Calculated properties

| crystal | symmetry | system | functional | κL,a [W/mK] | b-direction phonon thermal conductivity kph [W/mK] | c-axis lattice thermal conductivity [W/mK] |
|---|---|---|---|---|---|---|
| PdNiS4 | C2/c | 300 K | r2SCAN+rVV10 | 8.5 | 1.1 | 7.3 |